First-principles data

Within r²SCAN, cubic Al16Pd7Zr6 (Fm-3m) is found to have a plasma frequency ω_p of 2.7 eV, a square root of the mean-square Fermi velocity of 0.45 ×10⁶ m/s, a logarithmic moment ω_ln of the Eliashberg function of 13 meV, a coupling-weighted RMS phonon energy of 19 meV, an electron-phonon coupling constant λ times mean square phonon energy of 120 meV² and a median phonon energy weighted by α²F(ω)/ω of 11 meV.